Calculated properties

the aqueous cleavage of the Si-N bond of Si(NH2)2F-N(SiH3)2 (a cluster model of silicon nitride) by water (helped by NH3), 3 further explicit waters, etchant at 1 mol/L, associative path by ωB97M-V/SMD//B3LYP-D4 (remark: this method missed its lab check) → Gibbs energy of the fifth transition state relative to the separated reactants (Si-O forms, 25 °C) 49.2 kJ/mol, ΔG for forming the fifth intermediate, an adduct, from the separate reactants at 25 °C -36.1 kJ mol⁻¹, relative Gibbs energy of adduct IM6 at 25 °C (separated reactants = 0) 31.4 kJ mol⁻¹, Gibbs free energy of TS7 relative to the free reactants at 25 °C (H transfer) 39.1 kJ mol⁻¹, G(Int7, adduct) − G(separated reactants) at 25 °C 25.4 kJ mol⁻¹, Gibbs energy of the eighth transition state relative to the separated reactants (Si-N breaks, 25 °C) 27.7 kJ/mol
H_i defect in amorphous In-Ga-Mg oxide, cation ratio In:Ga:Mg = 1:1:1, mean over sites by HSE06 (relaxed in HSE06) (remark: a learned potential made the glass; not checked against measurements; the RPA puts such levels lower in energy) → charge transition level ε(+1/-1) below the CBM with the -1 state restricted to the hydride -0.50 eV
[Sb(C2H4NO2)(OH)5]- in aqueous media, octahedral, singlet, ligand bound by 1 amine N; ligand, in any protonation state: glycinate by B3LYP-D4/C-PCM with no outer waters → highest normal-mode frequency (harmonic) 3775 cm^-1
monoclinic HfO2, magnesium–sulfur defect pair (Mg_Hf–S_O), charge +2, on the O site with 3 Hf at 2.04 to 2.14 Å, atom: S with 2 O at 1.57 to 1.62 Å, 1 Mg at 2.34 Å and 2 Hf at 2.64 to 3.31 Å, part of the defect by r2SCAN → ground-state partial charge on sulfur from Bader analysis 1.16 e
intact Hf–O bond close to the HfO2/Ge(001) interface, 1.8 Å into the amorphous HfO2 from interface 1, the upper (001) face of Ge against HfO2, total charge 0, reaction: among the atoms of Hf-O + H2O, a step that breaks Ge-Ge, O-Hf, O-Hf, Hf-O and O-H and forms Ge-O, Hf-O, Hf-O and O-H by RPBE (remark: one path at one site in one model; an end point may not be fully relaxed; the path dips below its start; not checked against measurements) → initial-state energy on the reaction path, measured from the bare neutral site and isolated H2O 0.23 eV
Ta4N3 (space group I4/mmm), rhodium at an interstitial site (Rh_i), vacancy-ordered rock-salt structure by PBEsol on r²SCAN geometries (remark: not checked against measurements) → E_sol(Rh) vs. bulk Rh 4.54 eV
adsorbate-free Si(001)-(2x1), band of the bend of SiH bonded to Ge and two Si (2 modes per cell) at the reacting site after the step SiH2Cl2(g) → SiHCl2* + H* (at the two atoms of one dimer (bare Si and bare Ge)), 2.4 nm² cell by r²SCAN+rVV10 (remark: not checked against measurements; the product may have lower forms) → IR band intensity per simulation cell (electric field along the surface normal) 0.4 km/mol
alpha-Ga2O3 (space group R-3c), gold at an interstitial site (Au_i) by DD-RSH-CAM (remark: a lower state may be missing; the guest may have taken a host atom's site; this method missed its lab check on levels) → FWHM at 300 K of the luminescence from electron capture by a centre of charge +3 0.79 eV
transition state of the gas-phase protolysis MoH2(EtCp)2 + CH3OH → MoH2(CH3O)(EtCp) + EtCpH, singlet path; EtCpH: 1-ethylcyclopentadiene by ωB97X-D3(BJ) → breaking molybdenum–carbon bond distance 2.16 Å, Mayer bond order for the Mo-C bond being cleaved 1.96, breaking hydrogen–oxygen bond distance 1.25 Å, Mayer bond order for the H-O bond being cleaved 0.38, incipient Mo–O bond distance 2.11 Å, Mayer's bond order for the nascent molybdenum-oxygen bond 0.48
one Cd atom on free-standing pristine monolayer 1T-HfS2, where it lands, in a periodic sheet of 48 atoms by r²SCAN+rVV10 → HOMO level, with the atom-side vacuum level as zero -5.63 eV, LUMO energy relative to the vacuum level on the atom's side -5.04 eV
aqueous half-reaction [TeOF3(OH)2]⁻ + 2 H⁺ + 2 e⁻ ⇌ [TeF3(OH)2]⁻ + H2O by ωB97M-V/SMD//B3LYP-D4 with 12 explicit outer waters plus a DLPNO-CCSD(T) correction found without them (remark: the method's mean absolute error on like measurements is 0.08 V) → standard reduction potential vs. SHE 1.05 V
one bromine atom on free-standing monolayer hexagonal BN with a Stone–Wales defect, the relaxed defect's two sides differ, and one is called the upper, at the transition state for passing through by RPBE-D3(0) on r²SCAN+rVV10 geometries (remark: bonds of the sheet break open; new bonds form within the sheet; the guest pulls one of the sheet's atoms from its place; the atom heals the defect) → net spin magnetic moment μ_s 1 Bohr magnetons
adsorbed PH3 on Ge(111):Cl with every surface Ge site bearing one Cl, coverage 0.80 per nm², intact by RPBE-D3//r²SCAN+rVV10 (remark: not checked against measurements) → binding energy to the surface (negative if bound) -0.15 eV
amorphous SnO2 network, reaction Sn-O + NH3 → Sn-NH2 + H-O of one molecule with one Sn-O bond, at one 2.04 Å bond picked for a low product, with the attacked Sn bonded to 6 O, and the leaving O to 2 Sn at an angle of 141° to the bond by PBE0-D3(BJ) on r²SCAN+rVV10 geometries (remark: barely checked against measurements; a learned potential made the glass; other bonds change too; probably about 0.2 eV too low, to judge by coupled cluster on molecules; the search is unsure in glasses with a metal) → transition-state energy relative to the gas-phase molecule and pristine glass 0.26 eV, E_TS − E(lowest state of the molecule beside the bond) 0.18 eV
AlHF* → AlH* + F* on the Al-terminated Ni2Al3(10-11) surface by r²SCAN+rVV10//rev-vdW-DF2 (remark: this method puts whole depositions too far uphill) → reaction energy at infinite separation of the adsorbed species -0.25 eV
amorphous indium zinc oxide with an atomic In:Zn ratio of 5:1, In atom (bonded to 5 O; 3.51 Å from the defect) at interstitial H (charge +1; as a hydroxyl; nearest metals Zn at 2.5 Å, In at 2.6 Å, In at 2.6 Å, In at 3.0 Å and Zn at 3.2 Å) by LAK on r²SCAN geometries (remark: such values missed their lab check, which had only other elements; a learned potential made the glass) → C_Q (e²qQ/h) of ¹¹⁵In 115 MHz
six-coordinate site of α-AlF3(01-12), reaction Al* + 3 F* + SiCl4(g) → Al vacancy + AlF2Cl(g) + SiFCl3(g) at a top Al atom (originally bonded to 6 F), 1.92 nm² cell by ωB97M-V//r²SCAN+rVV10 (remark: r2SCAN+rVV10 missed its lab check on which materials etch) → total reaction energy per atom removed 5.21 eV
Hf0.5Zr0.5O2 (polar orthorhombic, No. 29) doped with Mg and Nb on 6.25% and 12.5% of the cation sites respectively, stress-free, one quasi-random Hf13Zr13Nb4Mg2O64 cell by HSE06 (remark: not checked against measurements) → calculated VBM–CBM gap (counting any defect levels) 4.57 eV
Ge4Se3S (space group P-1), Ga on Ge's site, an ordered alloy, on the 2i site with 1 S + 2 Se neighbours at a mean 2.53 Å by r²SCAN+rVV10 with HSE06 band edges (remark: a charge may not be stable; this method missed its lab check) → (+/0) thermodynamic transition level above the valence band edge 0.29 eV, (+/0) thermodynamic transition level below the conduction band edge 1.16 eV, (0/−) thermodynamic transition level above the valence band edge 0.48 eV, (0/−) thermodynamic transition level below the conduction band edge 0.98 eV
amorphous SiO2 with 4.1 OH/nm², band of the torsion of CH3 bonded to C (one mode per cell) at the reacting site after the step O-H* + SiMe3(NEt2) → O-SiMe2(NEt2)* + CH4, 1.5 nm² cell by PBEsol (remark: such values missed their lab check in r2SCAN+rVV10; one small patch, and a learned potential made the glass; the product may have lower forms; less sure, as it couples to atoms that were held) → harmonic frequency 282 cm^-1
bare (0001) β-Si3N4, C atom (in C8H12Pt; bonded to H, 2 C and Pt) of reacted Pt(MeCp)Me3 (split into C9H15Pt (on N and Si) and H (on N)), coverage 0.67 per nm² by r²SCAN on r²SCAN+rVV10 geometries (remark: the surface is metastable, as it has a lower form; other products may be lower; less sure, as electrons probably drifted into a level that the hole pulls down) → QTAIM charge of C in the presence of the core hole, including the hole's charge -1.01 e, adsorbate Bader electron gain in the core-hole state (overstates charge transfer) 0.36
AP-stacked CdI2-type ZnI2 bilayer in the AbC AcB registry, sites lettered from the bottom, anions in capitals by r²SCAN+rVV10 (remark: not checked against measurements) → calculated VBM–CBM gap 2.30 eV
a-InGaZnO4 cooled at a rate of 270 × 10¹² K/s, O atom (bonded to 1 In, 1 Ga and 1 Zn; 3.89 Å from the defect) at an O vacancy with one H 2.3 Å away (charge -1; as H on metal; the missing O was bonded to 2 In and 2 Zn; the metals nearest to the vacant site are Zn at 1.6 Å, In at 1.8 Å, Zn at 1.9 Å, In at 2.3 Å and Ga at 3.4 Å) by r2SCAN (remark: not checked against measurements; a learned potential made the glass; it may ionize in a larger cell; metals trap two of the electrons, and in HSE06 such forms are almost never as stable as charge +1; without the cell's charged background, about 0.2 eV higher per unit of positive charge; with the core hole its sign may differ) → initial-state chemical shift of the O 1s binding energy from its mean in the defect-free film -0.91 eV, ΔE_B(O 1s, initial state) with respect to the same site in the defect-free cell -0.14 eV
GaAlAs2 (space group P-4m2) with 12.5% of the Ga atoms replaced by Si (1.4×10²¹ cm⁻³), ordered alloy, periodic array of neutral dopants, at the undoped r2SCAN lattice, no spin-orbit coupling by HSE06 on r²SCAN geometries (remark: not checked against measurements) → scattering potential of the dopant for conduction electrons (product of cell volume and r.m.s. matrix element, wave vector change 1.11 Å⁻¹, 0.00 eV from the band edge) 86 eV Å³
the reaction Ru(tmm)(CO)3* → Ru(tmm)(CO)2* + CO* on Al-terminated RuAl(100) precovered with 14.9 Al per nm², 1.61 nm² cell, tmm: trimethylenemethane by r²SCAN+rVV10//rev-vdW-DF2 (remark: the same calculation in rev-vdW-DF2 missed its lab check on clean surfaces' barriers; the saddle has no imaginary mode on a rigid slab; the surface itself rearranges; the layer is metastable; it binds differently on the clean surface) → E_TS(covered) − E_TS(clean), both relative to the gas phase -1.54 eV
c-BAs, titanium at an interstitial site (Ti_i), charge +1, 3 unpaired electrons, no free-carrier scattering by PBEsol (partly with r²SCAN force constants) + T-matrix and Boltzmann transport (remark: the same calculation in r2SCAN missed its lab check on dopants that give free carriers; leaves out scattering by the defect's spin or reorientation) → κ_lat(300 K) at a defect concentration of 1×10¹⁷ cm⁻³ 1210 W/m-K, κ_ph (T = 300 K, n_def = 1 × 10¹⁸ cm⁻³) 956 W/m-K, phononic thermal conductivity at 300 K with 1 × 10¹⁹ defects per cubic centimetre 394 W/m-K, lattice thermal conductivity at 300 K for a defect concentration of 1 × 10²⁰ cm⁻³ 132 W/m-K, κ_L at 300 K with 1 × 10²¹ defects/cm³ 55.8 W/m-K
TaN (space group P-62m), Bi migration by the vacancy mechanism, on Ta's site, paired with a vacancy of Ta, rich limits set by the pure elements or spontaneous vacancies, ignoring other compounds by optB86b-vdW on r²SCAN geometries (remark: the same calculation in r2SCAN missed its lab check; may not be converged with the cell's size; diffusion in real samples may be far faster) → Ta-rich activation energy for diffusion via equilibrium vacancies 7.46 eV, N-rich activation energy for diffusion via equilibrium vacancies 4.78 eV
6-cation-layer (0001) free-standing slab of La2O3 in the hexagonal P-3m1 phase, indexed on a 3.9 × 3.9 × 6.1 Å cell, 2×2 cell, bare, doped with 1 Al for La per 53 Å² cell, dopants in the middle layers by r²SCAN+rVV10 (remark: not checked against measurements; the k-mesh can miss a band edge) → ionization energy of the surface with the higher vacuum level 5.64 eV, ionisation energy I measured to the lower of the slab's two vacuum levels 5.09 eV, electron affinity E_ea of the termination with the higher vacuum energy 1.72 eV, χ (surface with lower E_vac) 1.17 eV, calculated VBM–CBM gap (counting any surface states) 3.92 eV
gaseous Sc(tBu)Cl2, name: (tert-butyl)dichloroscandium by binary-encounter-Bethe (BEB) theory on Hartree-Fock orbitals with an ωB97M-V threshold (remark: not checked against measurements) → total electron-impact ionization cross section at 10 eV 0.282 Å², total electron-impact ionization cross section at 12 eV 0.633 Å², total electron-impact ionization cross section at 15 eV 2.65 Å², total electron-impact ionization cross section at 20 eV 7.28 Å², total electron-impact ionization cross section at 30 eV 13.7 Å², total electron-impact ionization cross section at 50 eV 18.9 Å²
MeCp(ads) → cyclo[C(CH2)CHCHCHCH](ads) + H(ads) on Ir(100) by harmonic transition-state theory on optB88-vdW//rev-vdW-DF2 (remark: the same calculation in rev-vdW-DF2 missed its lab check on barriers) → base-10 logarithm of the forward reaction rate constant in s⁻¹ at 200 °C 6.8, base-10 logarithm of the forward reaction rate constant in s⁻¹ at 300 °C 7.8, base-10 logarithm of the forward reaction rate constant in s⁻¹ at 400 °C 8.5, log₁₀(k_−1/s⁻¹), reverse step, per site with θ = 1 for each reacting adsorbate, T = 300 °C 4.0
amorphous In-Zn oxide (In:Zn = 1:2), O atom (bonded to 1 In and 3 Zn; 3.79 Å from the defect) at interstitial H (charge +1; as a hydroxyl; nearest metals Zn at 2.3 Å, Zn at 2.5 Å, Zn at 2.5 Å, In at 2.6 Å and Zn at 2.7 Å) by r2SCAN (remark: not checked against measurements; a learned potential made the glass; without the cell's charged background, about 0.2 eV higher per unit of positive charge; with the core hole its sign may differ) → initial-state chemical shift of the O 1s binding energy from its mean in the defect-free film -0.10 eV, ΔE_B(O 1s, initial state) with respect to the same site in the defect-free cell 0.15 eV
cubic diamond (C), nitrogen–nitrogen defect pair (N_C–N_C), charge +1, spin 1/2, about D3d symmetry, nucleus: C with 4 C at 1.53 to 1.55 Å, 2.51 Å from the atom with the most spin, mean of 12 alike by r²SCAN on HSE06 geometries (remark: in a test radical the isotropic part was over 25% off the all-electron value) → A_iso(¹³C) 4.75 MHz, ¹³C anisotropic hyperfine parameter b (A∥ = a + 2b) 0.89 MHz